Simulation summary

Formula	Case	Functional	Remark	Result
layered hexagonal (held flat) AlN with Ca on 8.33% of the cation sites and Hf on 8.33% of the cation sites	clamped to the wurtzite phase's (0001) plane at -3% biaxial strain, one quasi-random Al40Ca4Hf4N48 cell	HSE06 on r²SCAN+rVV10 geometries	not checked against measurements	highest filled level relative to the wurtzite film's (aligned at the anions) 0.40 eV; lowest empty level relative to the wurtzite film's (aligned at the anions) 0.42 eV
amorphous In-Zn oxide (In:Zn = 1:5)	In atom (bonded to 5 O at 2.13 to 2.23 Å), defect-free, quenched sample 4	HSE06 on r²SCAN geometries	such values missed their lab check, which had only other elements; a learned potential made the glass; the sign means little, as η is near 1	quadrupole coupling C_Q of ¹¹⁵In -136 MHz